{"compound": "Hf₃AuCu₂Zn₃", "space_group": "P6̄2m, No. 189", "method": "MACE-MPA-0 (machine-learned potential)", "remark": "doubtful: it relaxed to a cell whose proportions differ from the given one's by over 8%", "formation enthalpy [eV atom⁻¹]": -0.3}
{"compound": "Sr₄AsBr₅", "space_group": "C2/m, No. 12", "method": "DFT (r2SCAN)", "average volume per atom [Å³ per atom]": 37}
{"compound": "Cs₂AuBi", "space_group": "Cmcm, No. 63", "system": "+3% biaxial strain in (001), no Poisson relaxation", "method": "DD-RSH-CAM", "calculated minimum direct band gap [eV]": 1.268}
{"compound": "Ti₂N₂S", "space_group": "Cmc2₁, No. 36", "system": "uniaxial [001] strain of +1%", "method": "DFT (r2SCAN)", "remark": "without LO-TO splitting", "ω_max(Γ) [cm^-1]": 786}